Q: What does scalar-relativistic MP2 give for an isolated Be⁰–Sb⁰ atom pair (lowest-energy state found, with respect to the isolated atoms) (remark: not checked against measurements)?
A: The interaction energy at a separation of 0.9 Å is 66.69 eV, the interaction energy at a separation of 1 Å is 44.19 eV, the interaction energy at a separation of 1.1 Å is 30.05 eV, the interaction energy at a separation of 1.2 Å is 20.70 eV, the interaction energy at a separation of 1.3 Å is 14.27 eV and the interaction energy at a separation of 1.4 Å is 9.737 eV.

Task: estimate the scalar-relativistic CCSD(T) result for an isolated pair of neutral Li and Sb atoms (lowest electronic state found, relative to the separate atoms) (remark: not checked against measurements).
Answer: interaction energy at a separation of 1.4 Å 8.068 eV, interaction energy at a separation of 1.5 Å 5.806 eV, interaction energy at a separation of 1.6 Å 4.142 eV, interaction energy at a separation of 1.8 Å 1.523 eV, interaction energy at a separation of 2 Å -0.011 eV and interaction energy at a separation of 2.2 Å -0.930 eV

Q: What does scalar-relativistic LDA give for an isolated Be⁰–As⁰ atom pair (lowest-energy state found, with respect to the isolated atoms) (remark: not checked against measurements)?
A: The interaction energy at a separation of 0.1 Å is 9240.7 eV, the interaction energy at a separation of 0.125 Å is 6413.0 eV, the interaction energy at a separation of 0.15 Å is 4641.4 eV, the interaction energy at a separation of 0.2 Å is 2637.8 eV, the interaction energy at a separation of 0.25 Å is 1635.4 eV and the interaction energy at a separation of 0.3 Å is 1090.7 eV.

Q: What does scalar-relativistic r2SCAN give for an isolated I⁰–Ba⁰ atom pair (lowest-energy state found, with respect to the isolated atoms) (remark: not checked against measurements)?
A: The interaction energy at a separation of 0.35 Å is 10472.7 eV, the interaction energy at a separation of 0.4 Å is 7279.1 eV, the interaction energy at a separation of 0.45 Å is 5211.6 eV, the interaction energy at a separation of 0.5 Å is 3808.8 eV, the interaction energy at a separation of 0.6 Å is 2093.1 eV and the interaction energy at a separation of 0.7 Å is 1268.6 eV.

Task: estimate the scalar-relativistic PBE0 result for an isolated pair of neutral Pt and Hg atoms (lowest electronic state found, relative to the separate atoms) (remark: not checked against measurements; lacks spin-orbit coupling, which matters here).
Answer: interaction energy at a separation of 1.2 Å 150.3 eV, interaction energy at a separation of 1.3 Å 97.78 eV, interaction energy at a separation of 1.4 Å 63.31 eV, interaction energy at a separation of 1.5 Å 40.77 eV, interaction energy at a separation of 1.6 Å 25.95 eV and interaction energy at a separation of 1.8 Å 9.742 eV

Task: estimate the scalar-relativistic Hartree-Fock result for an isolated Sr⁰–W⁰ atom pair (lowest-energy state found, with respect to the isolated atoms) (remark: not checked against measurements).
Answer: interaction energy at a separation of 0.8 Å 592.1 eV, interaction energy at a separation of 0.9 Å 369.4 eV and interaction energy at a separation of 1 Å 235.4 eV

Task: estimate the scalar-relativistic PBE0 result for an isolated He⁰–Tl⁰ atom pair (lowest-energy state found, with respect to the isolated atoms) (remark: not checked against measurements; lacks spin-orbit coupling, which matters here).
Answer: interaction energy at a separation of 1.2 Å 12.25 eV, interaction energy at a separation of 1.3 Å 8.372 eV, interaction energy at a separation of 1.4 Å 5.784 eV, interaction energy at a separation of 1.5 Å 4.033 eV, interaction energy at a separation of 1.6 Å 2.830 eV and interaction energy at a separation of 1.8 Å 1.408 eV

Task: estimate the scalar-relativistic PBE0 result for an isolated pair of neutral F and Sn atoms (lowest electronic state found, relative to the separate atoms) (remark: not checked against measurements).
Answer: interaction energy at a separation of 0.2 Å 8312.0 eV, interaction energy at a separation of 0.25 Å 5117.4 eV, interaction energy at a separation of 0.3 Å 3359.3 eV, interaction energy at a separation of 0.35 Å 2334.4 eV, interaction energy at a separation of 0.4 Å 1682.8 eV and interaction energy at a separation of 0.45 Å 1226.1 eV

Q: What does scalar-relativistic MP2 give for an isolated pair of neutral Al and Mo atoms (lowest electronic state found, relative to the separate atoms) (remark: not checked against measurements)?
A: The interaction energy at a separation of 0.25 Å is 6194.0 eV, the interaction energy at a separation of 0.3 Å is 4038.0 eV, the interaction energy at a separation of 0.35 Å is 2782.8 eV, the interaction energy at a separation of 0.4 Å is 2003.6 eV, the interaction energy at a separation of 0.45 Å is 1466.7 eV and the interaction energy at a separation of 0.5 Å is 1070.9 eV.

Q: What does scalar-relativistic ωB97M-V give for an isolated Mg⁰–Fe⁰ atom pair (lowest-energy state found, with respect to the isolated atoms) (remark: not checked against measurements)?
A: The interaction energy at a separation of 0.45 Å is 856.2 eV, the interaction energy at a separation of 0.5 Å is 627.1 eV, the interaction energy at a separation of 0.6 Å is 362.0 eV, the interaction energy at a separation of 0.7 Å is 225.4 eV, the interaction energy at a separation of 0.8 Å is 144.0 eV and the interaction energy at a separation of 0.9 Å is 90.82 eV.

Task: estimate the scalar-relativistic PBE0 result for an isolated pair of neutral Ne and Ca atoms (lowest electronic state found, relative to the separate atoms) (remark: not checked against measurements).
Answer: interaction energy at a separation of 0.9 Å 70.89 eV, interaction energy at a separation of 1 Å 48.97 eV, interaction energy at a separation of 1.1 Å 34.03 eV, interaction energy at a separation of 1.2 Å 23.27 eV, interaction energy at a separation of 1.3 Å 15.61 eV and interaction energy at a separation of 1.4 Å 10.33 eV

Task: estimate the scalar-relativistic PBE0 result for an isolated Cs⁰–Bi⁰ atom pair (lowest-energy state found, with respect to the isolated atoms) (remark: not checked against measurements).
Answer: interaction energy at a separation of 0.4 Å 9530.1 eV, interaction energy at a separation of 0.45 Å 6721.9 eV, interaction energy at a separation of 0.5 Å 4900.3 eV, interaction energy at a separation of 0.6 Å 2736.1 eV, interaction energy at a separation of 0.7 Å 1604.2 eV and interaction energy at a separation of 0.8 Å 993.0 eV

Task: estimate the scalar-relativistic PBE0 result for an isolated Co⁰–Zn⁰ atom pair (lowest-energy state found, with respect to the isolated atoms) (remark: not checked against measurements).
Answer: interaction energy at a separation of 2 Å 0.400 eV and interaction energy at a separation of 2.2 Å -0.200 eV

Task: estimate the scalar-relativistic PBE0 result for an isolated pair of neutral Si and Au atoms (lowest electronic state found, relative to the separate atoms) (remark: not checked against measurements).
Answer: interaction energy at a separation of 2 Å -2.472 eV

Task: estimate the scalar-relativistic r2SCAN result for an isolated Ca⁰–Mo⁰ atom pair (lowest-energy state found, with respect to the isolated atoms) (remark: not checked against measurements).
Answer: interaction energy at a separation of 0.25 Å 8891.3 eV, interaction energy at a separation of 0.3 Å 5894.4 eV, interaction energy at a separation of 0.35 Å 4060.5 eV, interaction energy at a separation of 0.4 Å 2807.1 eV, interaction energy at a separation of 0.45 Å 2010.1 eV and interaction energy at a separation of 0.5 Å 1482.8 eV

Q: What does scalar-relativistic r2SCAN give for an isolated pair of neutral Cu and Y atoms (lowest electronic state found, relative to the separate atoms) (remark: not checked against measurements)?
A: The interaction energy at a separation of 2 Å is -0.485 eV and the interaction energy at a separation of 2.2 Å is -1.588 eV.

Task: estimate the scalar-relativistic PBE0 result for an isolated Cl⁰–K⁰ atom pair (lowest-energy state found, with respect to the isolated atoms) (remark: not checked against measurements).
Answer: interaction energy at a separation of 1.6 Å 8.570 eV, interaction energy at a separation of 1.8 Å 2.022 eV, interaction energy at a separation of 2 Å -1.520 eV and interaction energy at a separation of 2.2 Å -3.280 eV

Q: What does scalar-relativistic LDA give for an isolated He⁰–Nb⁰ atom pair (lowest-energy state found, with respect to the isolated atoms) (remark: not checked against measurements)?
A: The interaction energy at a separation of 0.7 Å is 73.09 eV, the interaction energy at a separation of 0.8 Å is 45.83 eV, the interaction energy at a separation of 0.9 Å is 29.37 eV, the interaction energy at a separation of 1 Å is 18.95 eV, the interaction energy at a separation of 1.1 Å is 11.87 eV and the interaction energy at a separation of 1.2 Å is 7.222 eV.

Q: What does scalar-relativistic CCSD(T) give for an isolated pair of neutral Be and Nb atoms (lowest electronic state found, relative to the separate atoms) (remark: not checked against measurements)?
A: The interaction energy at a separation of 1.4 Å is 5.884 eV, the interaction energy at a separation of 1.5 Å is 3.847 eV, the interaction energy at a separation of 1.6 Å is 2.503 eV, the interaction energy at a separation of 1.8 Å is 0.732 eV, the interaction energy at a separation of 2 Å is -0.326 eV and the interaction energy at a separation of 2.2 Å is -0.838 eV.

Q: What does scalar-relativistic MP2 give for an isolated Na⁰–Cr⁰ atom pair (lowest-energy state found, with respect to the isolated atoms) (remark: not checked against measurements)?
A: The interaction energy at a separation of 0.15 Å is 9248.8 eV, the interaction energy at a separation of 0.2 Å is 5271.5 eV, the interaction energy at a separation of 0.25 Å is 3300.0 eV, the interaction energy at a separation of 0.3 Å is 2230.9 eV, the interaction energy at a separation of 0.35 Å is 1570.7 eV and the interaction energy at a separation of 0.4 Å is 1090.0 eV.

Task: estimate the scalar-relativistic MP2 result for an isolated Cl⁰–Zn⁰ atom pair (lowest-energy state found, with respect to the isolated atoms) (remark: not checked against measurements).
Answer: interaction energy at a separation of 1.1 Å 45.00 eV, interaction energy at a separation of 1.2 Å 28.44 eV, interaction energy at a separation of 1.3 Å 17.30 eV, interaction energy at a separation of 1.4 Å 9.882 eV, interaction energy at a separation of 1.5 Å 5.020 eV and interaction energy at a separation of 1.6 Å 1.900 eV

Q: What does scalar-relativistic Hartree-Fock give for an isolated pair of neutral Cr and Fe atoms (lowest electronic state found, relative to the separate atoms) (remark: not checked against measurements)?
A: The interaction energy at a separation of 0.2 Å is 11452.8 eV, the interaction energy at a separation of 0.25 Å is 6950.3 eV, the interaction energy at a separation of 0.3 Å is 4447.4 eV, the interaction energy at a separation of 0.35 Å is 3003.2 eV, the interaction energy at a separation of 0.4 Å is 2125.3 eV and the interaction energy at a separation of 0.45 Å is 1542.9 eV.

Task: estimate the scalar-relativistic CCSD(T) result for an isolated Sc⁰–Ag⁰ atom pair (lowest-energy state found, with respect to the isolated atoms) (remark: not checked against measurements).
Answer: interaction energy at a separation of 1.3 Å 34.88 eV, interaction energy at a separation of 1.4 Å 22.98 eV, interaction energy at a separation of 1.5 Å 14.95 eV, interaction energy at a separation of 1.6 Å 9.692 eV, interaction energy at a separation of 1.8 Å 3.852 eV and interaction energy at a separation of 2 Å 1.089 eV

Task: estimate the scalar-relativistic MP2 result for an isolated pair of neutral Ba and Ta atoms (lowest electronic state found, relative to the separate atoms) (remark: not checked against measurements; lacks spin-orbit coupling, which matters here).
Answer: interaction energy at a separation of 2.6 Å -0.687 eV

Q: What does scalar-relativistic LDA give for an isolated pair of neutral V and Ni atoms (lowest electronic state found, relative to the separate atoms) (remark: not checked against measurements)?
A: The interaction energy at a separation of 0.2 Å is 11708.4 eV, the interaction energy at a separation of 0.25 Å is 7098.3 eV, the interaction energy at a separation of 0.3 Å is 4553.4 eV, the interaction energy at a separation of 0.35 Å is 3083.2 eV, the interaction energy at a separation of 0.4 Å is 2185.7 eV and the interaction energy at a separation of 0.45 Å is 1566.6 eV.

Q: What does scalar-relativistic CCSD(T) give for an isolated Be⁰–N⁰ atom pair (lowest-energy state found, with respect to the isolated atoms) (remark: not checked against measurements)?
A: The interaction energy at a separation of 0.6 Å is 55.05 eV, the interaction energy at a separation of 0.7 Å is 35.82 eV, the interaction energy at a separation of 0.8 Å is 21.74 eV, the interaction energy at a separation of 0.9 Å is 11.73 eV, the interaction energy at a separation of 1 Å is 5.682 eV and the interaction energy at a separation of 1.1 Å is 2.257 eV.

Task: estimate the scalar-relativistic PBE0 result for an isolated Sb⁰–La⁰ atom pair (lowest-energy state found, with respect to the isolated atoms) (remark: not checked against measurements).
Answer: interaction energy at a separation of 0.8 Å 772.8 eV, interaction energy at a separation of 0.9 Å 492.4 eV, interaction energy at a separation of 1 Å 319.0 eV, interaction energy at a separation of 1.1 Å 212.6 eV, interaction energy at a separation of 1.2 Å 145.7 eV and interaction energy at a separation of 1.3 Å 101.5 eV

Q: What does scalar-relativistic CCSD(T) give for an isolated Si⁰–K⁰ atom pair (lowest-energy state found, with respect to the isolated atoms) (remark: not checked against measurements)?
A: The interaction energy at a separation of 1 Å is 83.19 eV, the interaction energy at a separation of 1.1 Å is 55.21 eV, the interaction energy at a separation of 1.2 Å is 36.79 eV, the interaction energy at a separation of 1.3 Å is 24.78 eV, the interaction energy at a separation of 1.4 Å is 17.01 eV and the interaction energy at a separation of 1.5 Å is 11.91 eV.

Q: What does scalar-relativistic LDA give for an isolated Si⁰–Zn⁰ atom pair (lowest-energy state found, with respect to the isolated atoms) (remark: not checked against measurements)?
A: The interaction energy at a separation of 1.1 Å is 38.48 eV, the interaction energy at a separation of 1.2 Å is 25.15 eV, the interaction energy at a separation of 1.3 Å is 16.39 eV, the interaction energy at a separation of 1.4 Å is 10.44 eV, the interaction energy at a separation of 1.5 Å is 6.346 eV and the interaction energy at a separation of 1.6 Å is 3.535 eV.

Task: estimate the scalar-relativistic ωB97M-V result for an isolated Lu⁰–W⁰ atom pair (lowest-energy state found, with respect to the isolated atoms) (remark: not checked against measurements).
Answer: interaction energy at a separation of 0.4 Å 9987.1 eV, interaction energy at a separation of 0.45 Å 6952.2 eV, interaction energy at a separation of 0.5 Å 4899.9 eV, interaction energy at a separation of 0.6 Å 2499.0 eV, interaction energy at a separation of 0.7 Å 1333.6 eV and interaction energy at a separation of 0.8 Å 750.8 eV

Q: What does scalar-relativistic LDA give for an isolated Ir⁰–Pb⁰ atom pair (lowest-energy state found, with respect to the isolated atoms) (remark: not checked against measurements; lacks spin-orbit coupling, which matters here)?
A: The interaction energy at a separation of 2 Å is -1.670 eV, the interaction energy at a separation of 2.2 Å is -4.553 eV and the interaction energy at a separation of 2.4 Å is -5.259 eV.

Q: What does scalar-relativistic PBE0 give for an isolated Cl⁰–Ar⁰ atom pair (lowest-energy state found, with respect to the isolated atoms) (remark: not checked against measurements)?
A: The interaction energy at a separation of 1.6 Å is 9.042 eV, the interaction energy at a separation of 1.8 Å is 4.416 eV, the interaction energy at a separation of 2 Å is 2.058 eV, the interaction energy at a separation of 2.2 Å is 0.907 eV, the interaction energy at a separation of 2.4 Å is 0.375 eV and the interaction energy at a separation of 2.6 Å is 0.143 eV.